formula; functional; remark; result
HfSiO4/crystalline MoTaC2 interface, with 4.5 O/nm² at the interface; r2SCAN meta-GGA; a learned potential made the glass; metal work function after separation from the dielectric 5.210 eV
Re3Ti on amorphous ZrO2; r2SCAN meta-GGA; a learned potential made the glass; "metal work function after separation from the dielectric 3.842 eV; unrelaxed work of separation 3.643 J m⁻²"